Calculations on the elementary step CH3C(C)CH* + * → CH2C(C)CH* + H* on Ru(10-15) with rev-vdW-DF2 (remark: not checked against measurements) yield a reaction energy (each species adsorbed separately) of 0.26 eV.